an isolated pair of neutral Te and Os atoms, lowest electronic state found, head-on collision, by centre-of-mass energy
functional: scalar-relativistic PBE0
remark: not checked against measurements; lacks spin-orbit coupling, which matters here
internuclear separation at closest approach for E = 1 eV: 1.941 angstrom
internuclear separation at closest approach for E = 3 eV: 1.873 angstrom
internuclear separation at closest approach for E = 10 eV: 1.724 angstrom
internuclear separation at closest approach for E = 30 eV: 1.524 angstrom
internuclear separation at closest approach for E = 100 eV: 1.262 angstrom

H-transfer step from adsorbed HCHO to the Ru(10-15) surface, HCHO* → HCO* + H*
functional: r2SCAN+rVV10//rev-vdW-DF2
remark: the same calculation in rev-vdW-DF2 missed its lab check
intrinsic activation energy of the surface step, from the adsorbed reactant: 0.19 eV
transition-state energy relative to the gas-phase reactant: -1.87 eV

(101)-oriented alpha-cristobalite SiO2 with 4.9 surface NH2 sites per nm², band of the antisymmetric Si-C stretch of CH3 bonded to Si (mixed with the rock of CH3 bonded to Si; motion of the slab's own bonds; the lower in wavenumber of 2 such; one mode per cell) at the reacting site after the step N-H* + SiMe3(NMe2) → N-SiMe3* + HNMe2, slab model with a cell area of 1.6 nm²
functional: DFT-PBEsol
remark: not checked against measurements; one of several forms of this termination; the product may have lower forms; less sure, as it couples to atoms that were held; rough, from few k-points
IR intensity per cell summed over both in-plane directions: 73 km/mol

α-As2Te3, substitutional Cr impurity at the As site (Cr_As), Wyckoff letter i, multiplicity 4, bonded to 6 Te, mean bond length 2.87 Å
functional: r2SCAN+rVV10
shortest Cr–Te bond length, q = 0: 2.70 angstrom
Cr off-site displacement, q = 0: 0.12 angstrom

gas-phase reaction In(NEt2) → In + NEt2
functional: a collision-limit estimate on ωB97M(2)//PBE0-D3(BJ)
remark: not checked against measurements; spin-orbit coupling is treated only roughly
log10 of the upper-bound first-order rate constant (s⁻¹) in the high-pressure limit at 200 °C: -10.8
log10 of the upper-bound first-order rate constant (s⁻¹) in the high-pressure limit at 300 °C: -6.0
log10 of the upper-bound first-order rate constant (s⁻¹) in the high-pressure limit at 400 °C: -2.7

4H-CSi, pair made of a C self-interstitial and a substitutional P impurity at the Si site (C_i–P_Si), 4H polytype, charge -1, C1 but nearly Cs symmetry, local vibrational mode: the 3rd highest of 3, in a phonon gap
functional: HSE06 at r2SCAN's lattice
remark: its lab check passed, but had no case like this
harmonic frequency: 669 cm⁻¹

amorphous oxide of Ga and Zn in the atomic ratio 1:1, Zn atom (bonded to 3 O; to 4 O without the defect; 2.30 Å from the defect) at an O vacancy (charge 0; the missing O was bonded to 2 Ga and 2 Zn; nearest metals Ga at 1.4 Å, Ga at 1.6 Å, Zn at 2.3 Å, Zn at 2.8 Å and Zn at 2.9 Å)
functional: HSE06 on r2SCAN geometries
remark: such values missed their lab check; a learned potential made the glass
C_Q(⁶⁷Zn): 45.7 MHz

near-interfacial V_O in model 2 of an amorphous SiO2/InGaZnO4 bilayer, both layers amorphous, 3.2 Å into the amorphous InGaZnO4 from interface 1, total charge +2, reaction: H in the O vacancy + H on a nearby anion → the vacancy + H2
functional: HISS
remark: one path at one site in one model; may include a change elsewhere in the stack; the products have a lower arrangement; the end differs between HSE06 and r2SCAN; not checked against measurements
reverse reaction barrier: 0.07 eV
reaction energy, ΔE: 1.45 eV